1. Ga5SbAs2Se3 (Pmm2): DFT (LDA) mean atomic volume 24.2 Å^3/atom
2. GeSi5(010) slab (P2_1/m), H-capped slab of thickness 7.7 Å: BEEF-vdW (remark: doubtful: it includes the strain energy of another functional's geometry) surface energy γ relative to the bulk crystal and gas-phase H2 0.268 J/m²